Calculated properties

MEAM (force field) gives the (11-20) surface of trigonal Co-Pd compound Co2Pd (P-3m1) (5.1 Å film) a surface energy σ of 2.07 J/m².

GGA-PBEsol gives the (11-20) surface of V2CP MAX phase (P6_3/mmc) (4.6 Å film) a surface energy σ of 2.84 J/m².

GGA-PBEsol gives the (11-20) surface of Li3InGa (R3m) (11.5 Å film) (remark: doubtful: it includes the strain energy of another functional's geometry) a surface energy σ of 0.78 J/m².

GGA-PBEsol gives the (11-20) surface of trigonal magnesium zinc oxide MgZnO2 (P3m1) (4.9 Å film) a surface energy σ of 1.28 J/m².